First-principles data

At the PBEsol ΔSCF on r2SCAN+rVV10 geometries level, an F atom (bonded to 3 Ru of the surface) of reacted NF3 (split into FN (on Ru) and 2 × F (on Ru)) on Ru(0001) surface with a 1/4 ML p(2×2) oxygen adlayer in hcp hollow sites (coverage = 0.99/nm2) (remark: its lab check passed, but had no case like this; other products may be lower) shows a F 1s BE (vs. EF, one-point calibration to experiment) of 683.19 eV.
At the PBEsol ΔSCF on r2SCAN+rVV10 geometries level, a surface F atom (bonded to Hf; 0.5 Å below the adsorbate-free surface's top heavy atom) beside intact adsorbed MeOH on fluorinated monoclinic HfO2(-111), with 18.3 F per nm² (coverage 0.76 per nm²) (remark: its lab check passed, but had no case like this; the surface is metastable, as it has a lower form; a bond of the surface opens) shows a F 1s core-electron binding energy (CEBE) from the adsorbate-free substrate's vacuum level on a scale anchored to one measured line of 691.08 eV.
At the PBEsol ΔSCF on r2SCAN+rVV10 geometries level, an F atom (bonded to Ta, and to Al of the surface) of intact adsorbed TaF5 on pristine RuAl (110) facet (coverage = 1.00/nm2) (remark: its lab check passed, but had no case like this) shows a F 1s BE (vs. EF, one-point calibration to experiment) of 684.74 eV.
According to PBEsol ΔSCF on r2SCAN+rVV10 geometries, a surface F atom (bonded to 2 Al; 0.1 Å above the adsorbate-free surface's top heavy atom) beside reacted MoF6 (turned into F6MoO (with O from the slab, on Al)) on amorphous Al2O3 with 7.2 F per nm² (coverage 0.90 per nm²) (remark: its lab check passed, but had no case like this; one small patch, and a learned potential made the glass; the surface is metastable, as it has a lower form; other products may be lower) has a F 1s core-electron binding energy (CEBE) from the adsorbate-free substrate's vacuum level on a scale anchored to one measured line of 692.47 eV.
At the HSE06 ΔSCF on r2SCAN+rVV10 geometries level, an F atom (bonded to Si of the surface) of reacted NF3 (split into N2 (with N from the slab, with no bond to the surface), 2 × F (on Si) and HF (with H from the slab, with no bond to the surface)) on amorphous Si3N4 with 4.3 NH2 and 4.3 NH per nm² (coverage 0.86 per nm²) (remark: its lab check passed, but had no case like this; one small patch, and a learned potential made the glass; the surface is metastable, as it has a lower form; other products may be lower) shows a F 1s core-electron binding energy (CEBE) from the adsorbate-free substrate's vacuum level on a scale anchored to one measured line of 689.93 eV.
At the PBEsol ΔSCF on r2SCAN+rVV10 geometries level, an F atom (in CHF2; bonded to C; one of 2 alike) of reacted CF2 (turned into CHF2 (with H from the slab, on Si)) on hydrogen-passivated Si(100)-2×1 surface with a single H on every dimer atom (coverage = 0.85/nm2) (remark: other products may be lower) shows a F 1s core-electron binding energy (CEBE) from the adsorbate-free substrate's vacuum level on a scale anchored to one measured line of 691.26 eV.
At the RPBE ΔSCF on r2SCAN+rVV10 geometries level, an F atom (bonded to W, and to Si of the surface; F-W 2.13 Å, F-surface Si 1.83 Å) of intact adsorbed WF6 on bare NiSi(010), in the setting Pnma, whose b is the shortest axis (coverage 0.89 per nm²) (remark: its lab check passed, but had no case like this; the thin slab distorts; the surface is metastable, as it has a lower form; partly dissociated, with a bond stretched by over 18%; at best metastable, as a reacted form is lower) shows a F 1s BE (vs. EF, one-point calibration to experiment) of 684.98 eV.
At the r2SCAN ΔSCF on r2SCAN+rVV10 geometries level, an F atom (bonded to Ir of the surface; one of 2 alike) of reacted SF4 (split into F2OS (with O from the slab, on Ir) and 2 × F (on Ir)) on 0.25 ML O(fcc)/Ir(111)-(2×2) (coverage = 0.98/nm2) (remark: its lab check passed, but had no case like this; other products may be lower) shows a F 1s BE (vs. EF, one-point calibration to experiment) of 681.84 eV.